Computed values

At the optB88-vdW level, a (10-10) slab of Mg3Y3Ir2Au in P-62m (6.4 Å film) shows a density of electronic states g(E) within roughly 0.2 eV on either side of the Fermi level of 0.600 states/eV per atom.
At the HSE06+D3(BJ) level, a neutral vacancy on the sulfur sublattice (V_S) (site 3 of 4) in Hf2ZrTaS8 in P2/m (24-atom cell, from the pure elements) (remark: doubtful: it includes the strain energy of another functional's geometry) shows a ΔEf of 4.81 eV.
At the r2SCAN level, a (110) slab of TaRu2Fe in Fm-3m (8.6 Å film) shows a density of electronic states g(E) within roughly 0.2 eV on either side of the Fermi level of 0.690 states/eV per atom, a spin polarization around the Fermi energy of -12.24 % and a largest on-site spin moment of 3.391 Bohr magnetons.
At the optB86b-vdW level, Ta3W4Cr in P4/mmm shows a density of electronic states g(E) within roughly 0.4 eV on either side of the Fermi level of 0.570 states/eV per atom.